formula & symmetry & observed & method & remark & E_form [eV atom⁻¹] \\
\hline
InGaAl4P2Sb4 & #8 & - & r2SCAN+SOC & - & -0.3 \\
Li3PO4 & #164 & Li3PO4 (phase not stated): formation enthalpy -2095.8 kJ/mol (298.15 K) & rVV10 & - & -2.5 \\
Nb2AuB2 & Cmmm & - & rev-vdW-DF2 & doubtful: it includes the strain energy of another functional's geometry & -0.6 \\
InRu2Al3 & #123 & - & OFR2 & - & -0.4 \\